Computed values

| compound | symmetry | case | functional | remark | result |
|---|---|---|---|---|---|
| MgZr2Ti | P4/mmm | - | DFT (PBEsol) | - | density of states within about 0.2 eV of the Fermi level 0.934 states/eV per atom; shear modulus (Hill average) 36.88 GPa; Young's modulus (Hill average) 95.58 GPa; elastic constant C11 153.2 GPa; elastic constant C12 34.01 GPa; elastic constant C13 60.02 GPa |
| tetragonal YRh2GaSi | P4/nmm, #129 | (100) surface plane, 4.1-Å-thick slab | DFT (r2SCAN) | - | density of states within about 0.2 eV of the Fermi level 0.408 states/eV per atom |
| orthorhombic Cr5Al | Cmmm, #65 | - | optB86b-vdW | doubtful | density of states within about 0.2 eV of the Fermi level 0.570 states/eV per atom; spin polarisation near the Fermi level 13.64 %; largest spin moment on one atom 1.597 μB |
| ScFeAl2 | P4/mmm | (110) surface, 4.1 Å film | DFT (r2SCAN) | - | density of states within about 0.2 eV of the Fermi level 0.659 states/eV per atom; largest spin moment on one atom 2.584 μB |
| hexagonal Hf4GeC2Bi | P-6m2, #187 | (11-20) surface plane, 5.0-Å-thick slab | HISS | - | density of states within about 0.2 eV of the Fermi level 0.435 states/eV per atom |
| rhombohedral Ta3TiC4 | R-3m, #166 | - | hybrid DFT (HSE06) | - | density of states within about 0.2 eV of the Fermi level 0.248 states/eV per atom |
| YbCu2Si2 | - | (100) surface slab, t ≈ 8 Å, outermost Cu atoms replaced with Au | SOGGA | - | density of states within about 0.2 eV of the Fermi level 0.425 states/eV per atom |
| Sc3PdNi2 | P4/mmm | (110) surface, 6.7 Å film | DFT (PBEsol) | - | density of states within about 0.2 eV of the Fermi level 0.728 states/eV per atom |